Computed values

We ran r2SCAN on C4H5O2N3 (space group No. 1) and found that its mean screening shift of O 1s is 2.32 eV.
We ran r2SCAN on LiVIrGa (space group F-43m) and found that its electronic permittivity is 30.73.
We ran r2SCAN+rVV10 on MgInGaTe4 (space group I-4) and found that its energy of formation is -0.6 eV per atom.
When TlCa2SbTe4 (space group No. 65) is calculated with r2SCAN+rVV10, the density is 5.83 g/cm³, the energy above competing phases is 12 meV/atom and the cohesive energy is 3.52 eV/atom.
We ran anisotropic Eliashberg theory in r2SCAN on CuZnSb (space group F-43m) and found that its superconducting temperature by anisotropic Eliashberg theory in r2SCAN is 0.3 K.
When BeThO3 (space group No. 11) is calculated with r2SCAN+rVV10, the density is 7.83 g/cm³, the energy above competing phases is 242 meV/atom and the cohesive energy is 7.29 eV/atom.
We ran r2SCAN+D4, averaged at 300 K on Li3AuS2 (space group No. 72) and found that its mean hole mass is 0.48 mₑ.
We ran r2SCAN on ordered MgSe0.5S0.5 (space group No. 115) (remark: without LO-TO splitting) and found that its top optical phonon is 332 cm⁻¹.
When DyOsB2 (space group No. 62) is calculated with r2SCAN, at 300 K with vibrations, the volume at 300 K with vibrations by r2SCAN is 12.49 Å³ per atom.
When KRh2P2 (space group I4/mmm) (element: Rh) is calculated with r2SCAN, the mean screening shift of Rh 3d5/2 is 0.38 eV.
When Sr2ZnP2 (space group No. 59) is calculated with r2SCAN, the electronic permittivity behind the polarons is 8.23 and the static permittivity behind the polarons is 18.1.
We ran HSE06 on ZnGa4As4Te (space group No. 44) and found that its theoretical least direct gap is 1.32 eV.
We ran HSE06 on Pb2InTaO6 (space group R3) and found that its energy of formation is -1.9 eV per atom.
We ran HSE06 on K2Al2Sb2O7 (space group No. 164) and found that its theoretical band gap is 4.5 eV.
When La2Cd14Zn3 (space group No. 166) is calculated with r2SCAN, the energy of formation is -0.2 eV per atom.
We ran r2SCAN+rVV10 on BaMgSnS4 (space group No. 23) and found that its density is 3.55 g/cm³ and its cohesive energy is 4.24 eV/atom.